First-principles data

Crystal  System  Method  Remark  Activation energy from the adsorbed state [eV]  Relative energy of the TS (separated reactants = 0) [eV]  E_a,rev (from adsorbed products) [eV]
α-cristobalite SiO2(101) at a hydroxyl coverage of 4.9 nm⁻² (one OH per silanol Si)  reaction O-H* + LaCp3 → O-La(C5H5)2* + CpH (first ligand exchange), A_cell = 1.63 nm²  HSE06-D3(BJ)//r2SCAN+rVV10 with a ωB97M-V cluster correction  r2SCAN+rVV10 missed its lab check on barriers  0.93  -0.80  0.64